Simulation summary

Within r2SCAN, TiNi14Cu intermetallic in P4/mmm, no. 123 is found to have a Ti 3d projected DOS at the Fermi level (states/eV per Ti atom) of 0.50, a Ni 3d projected DOS at the Fermi level (states/eV per Ni atom) of 1.12 and a Cu 3d projected DOS at the Fermi level (states/eV per Cu atom) of 0.27.